Computed values

r2SCAN+D4 gives triclinic CP2O3NF3 in P1, no. 1 a heat of formation of -1.75 eV/atom.
r2SCAN+rVV10 predicts that orthorhombic FeCoCsSe3 in Ama2, no. 40 has a heat of formation of -0.73 eV/atom.
r2SCAN+rVV10 predicts that Os2SbO6 in P-31m has a heat of formation of -1.10 eV/atom.
r2SCAN meta-GGA predicts that tetragonal TlCoFeAs2 in P4/nmm, no. 129 has a heat of formation of -0.07 eV/atom.
r2SCAN+U gives orthorhombic FeLiNaO3 in Fdd2, no. 43 a heat of formation of -1.73 eV/atom.
r2SCAN meta-GGA gives tetragonal CoCs5Cl4F4 in P4/mmm, no. 123 a heat of formation of -2.38 eV/atom.
r2SCAN meta-GGA predicts that tetragonal Ir2SrGeSi in P4/nmm, no. 129 (spin-paired calculation) has a heat of formation of -0.84 eV/atom.
r2SCAN+rVV10 predicts that orthorhombic MnKO2 in Pmn2_1, no. 31 has a heat of formation of -2.03 eV/atom.
r2SCAN+D4 gives hexagonal TiAsI3Cl4 in P6_3mc, no. 186 a heat of formation of -1.11 eV/atom.
HSE06 hybrid DFT predicts that RbLiO in Pnma has a heat of formation of -1.38 eV/atom.
r2SCAN meta-GGA predicts that monoclinic Be2KF5 in C2, no. 5 has a heat of formation of -3.43 eV/atom.
r2SCAN meta-GGA predicts that monoclinic MnPaSi2 in P2_1/m, no. 11 has a heat of formation of -0.51 eV/atom.
r2SCAN+U predicts that orthorhombic FeCsCl3F in Pmma, no. 51 has a heat of formation of -1.82 eV/atom.
r2SCAN+U gives tetragonal NiTl3F5 in P4/mmm, no. 123 a heat of formation of -2.04 eV/atom.
r2SCAN meta-GGA predicts that HfW7Os2 in P4/mmm has a heat of formation of -0.04 eV/atom.
In the lab, MnB (Pnma) shows a formation enthalpy of -75.3 kJ/mol (orthorhombic, 298.15 K). r2SCAN meta-GGA predicts that FeB-type MnB in Pnma has a heat of formation of -0.47 eV/atom.
r2SCAN meta-GGA gives tetragonal SnCdTl2Se4 in I-42m, no. 121 a heat of formation of -0.57 eV/atom.
DFT (PBE) gives monoclinic WNiTe in P2_1/m, no. 11 a heat of formation of 0.01 eV/atom.
r2SCAN meta-GGA gives trigonal Pb3Tl2Rh6Na2 in P3m1, no. 156 a heat of formation of -0.10 eV/atom.
r2SCAN+U+rVV10 predicts that orthorhombic MoGaI2Br4 in Pmma, no. 51 has a heat of formation of -0.70 eV/atom.
r2SCAN meta-GGA gives cubic Pt5Tm in F-43m, no. 216 a heat of formation of -0.68 eV/atom.
HSE06+D3 predicts that orthorhombic CuSbSCl2 in Cmc2_1, no. 36 has a heat of formation of -0.64 eV/atom.
DFT (PBE) predicts that cubic Au7K8 in Pm-3m, no. 221 has a heat of formation of -0.28 eV/atom.
DFT (PBE) predicts that rhombohedral Mn5Ni2O12 in R-3, no. 148 has a heat of formation of -1.47 eV/atom.